Computed values

## the gas-phase reaction B(OiPr)3 + H2S → B(OiPr)2(SH) + iPrOH
ωB97M-V//PBE0-D3(BJ) results
remark: not checked against measurements; the barrier from the reactants' complex may be much higher
enthalpy of activation at 298 K (one step, relative to separated reactants): 114.3 kJ mol⁻¹
Gibbs free energy of activation at 298 K and 1 bar (one step, relative to separated reactants): 160 kJ mol⁻¹
Gibbs free energy of activation at 500 K and 1 bar (one step, relative to separated reactants): 192 kJ mol⁻¹
Gibbs free energy of activation at 700 K and 1 bar (one step, relative to separated reactants): 223 kJ mol⁻¹

## PF₃ on Ru(0001)
detailed balance with unit sticking on optB88-vdW//rev-vdW-DF2 results
remark: the same calculation in rev-vdW-DF2 missed its lab check on binding energies
log10 of the thermal desorption rate constant k_des in s⁻¹ at 200 °C: -1.7
log10 of the thermal desorption rate constant k_des in s⁻¹ at 300 °C: 1.5
log10 of the thermal desorption rate constant k_des in s⁻¹ at 400 °C: 3.6